Na2AlI3 (Immm, No. 71) by DFT (LDA) → volume 32.1 Å³ per atom
ordered In0.25Ga0.75P0.25As0.75 (R3m, No. 160) by r²SCANh → volume 23.3 Å³ per atom
Ga4NAs2Sb (I-42m, No. 121), at 1 GPa by DFT-HSE06 → calculated band gap 1.08 eV
Ga2SbTe4 (I4/m, No. 87) by PET-OMAD-S (machine-learned potential) → bulk modulus 21 GPa
AgTlGeCl6 (P312, No. 149) by DFT-PBEsol → bulk modulus 19 GPa
TaNb5S6 (P-31m, No. 162), +1% biaxial strain in the (0001) plane by LDA (VWN) → density of states within about 0.4 eV of the Fermi level 0.627 states/eV per atom
TiAl3-type VPd3, +2% biaxial strain in the (001) plane, other dimensions held by MACE-MPA-0 (machine-learned potential) → lowest optical phonon at the zone centre (negative if imaginary) 89.10 cm⁻¹
Ti3TaSi2 (Cmmm, No. 65) by AM05 (remark: doubtful: it includes the strain energy of another functional's geometry) → formation energy -0.60 eV per atom